{"formula": "ruthenium metal", "sg": "P63/mmc, #194", "case": "defect pair of aluminum and off-center fluorine, each replacing one ruthenium atom,, 96-site supercell, 3.46 Å apart, on lattice sites 3.79 Å apart, sharing 2 host neighbours, F beside 3 Ru", "xc": "r2SCAN meta-GGA", "d_min(F-Ru) [Å]": 2.15, "distance of the fluorine atom from its nominal lattice position [Å]": 0.71}